Computed values

formula	symmetry	method	result
Te3O5F2	P21	r²SCAN, of the electrons alone, at long wavelengths	double refraction 0.111; real part of the refractive index 2.077
Cu3Mo2O9	P-1, triclinic	r2SCAN	density 4.66 g/cc; energy relative to the most stable decomposition products 4 meV atom⁻¹; E_coh 4.97 eV per atom
TlAg2RhF6	R3, rhombohedral	HSE06	calculated Eg (direct) 3.50 eV
SrPtP	P63/mmc	r2SCAN	cell volume per atom 22.0 Å3/atom